Formula; Space group; System; Functional; Remark; Result
vanadium tantalum oxide (VTaO4); P21/c; -; DFT-r2SCAN; -; maximum spin magnetic moment on a single atom 1.639 μ_B
lanthanum gallium germanide (LaGaGe); P3m1; copper dopant on a gallium site (Cu_Ga), 1 in 8; DFT-r2SCAN; -; "cell length a 4.229 Å; c-axis lattice parameter 4.534 Å; average distance from the impurity site to the 3 nearest atoms 2.381 Å; relative change in mean atomic volume -1.343 %"
ordered Ga1.5Al0.5NP; R3m; (11-20) slab, 3.5 Å film; r2SCAN+SOC; -; E_vac − E_VBM 5.99 eV
Ta2CrMo2Fe intermetallic; C2/m; -; SevenNet-0 (machine-learned potential); -; "polycrystalline shear wave velocity 1.960 km s⁻¹; θD^el 266.4 K"
platinum gallium germanide (PtGaGe); F-43m; neutral gallium vacancy defect (Vac_Ga), 24-atom cell, from the pure elements; PET-MAD-S 1.6 (machine-learned potential); -; energy of formation 1.25 eV
Mn2Ga2Sn intermetallic; P-3m1; (0001) slab, 9.9 Å film; PBEsol+DMFT; -; "maximum dynamically screened moment of a d shell in the paramagnetic state 2.776 μ_B; instantaneous d-shell moment (maximum over sites) 3.107 μ_B"
ordered GaAs0.875Sb0.125; Pm; neutral gallium vacancy defect (Vac_Ga) (site 2 of 8), 32-atom cell, from the pure elements; r2SCAN+D3(BJ); doubtful: it includes the strain energy of another functional's geometry; energy of formation 3.33 eV
CdO; I4/mcm; (110) surface, 10.8 Å film; OFR2; -; electron affinity χ 4.67 eV
triiron tetraselenide; R-3; sulfur dopant on a selenium site (S_Se) (4-fold site), 1 in 16; N12; -; "net magnetic moment of the simulation cell (spin only) 16.07 μ_B; maximum spin magnetic moment on a single atom 1.400 μ_B"
ScAsTe; Pnma; (010) surface, 9.7 Å film; MS1; -; calculated energy gap 0.00 eV
RuIrNi2Al4 intermetallic; R-3m; (11-20) slab, 8.3 Å film; DFT-HSE06; doubtful: it includes the strain energy of another functional's geometry; surface energy γ 1.79 J/m^2
ScHfP2; R-3m; (10-10) surface, 10.6 Å film; vdW-DF2; doubtful: it includes the strain energy of another functional's geometry; surface energy γ 1.81 J/m^2
HfTa2Al2 intermetallic; P4/mbm; (101) slab, 10.8 Å film; DFT-HSE06; doubtful: it includes the strain energy of another functional's geometry; surface energy γ 2.49 J/m^2
titanium manganese iridium germanide (TiMnIrGe); F-43m; neutral titanium vacancy defect (Vac_Ti), 32-atom cell; PBEsol+DMFT; -; "maximum dynamically screened moment of a d shell in the paramagnetic state 1.414 μ_B; instantaneous d-shell moment (maximum over sites) 2.277 μ_B"
YAg4Al8 intermetallic; C2/m; neutral aluminum vacancy defect (Vac_Al) (14-fold site), 26-atom cell; DFT-r2SCAN; -; density of states within about 0.4 eV of the Fermi energy 0.259 states/eV per atom
barium selenide (Ba2Se3); Cmc21; (010) slab, 13.2 Å film; DFT-HSE06; doubtful: it includes the strain energy of another functional's geometry; surface energy γ 0.30 J/m^2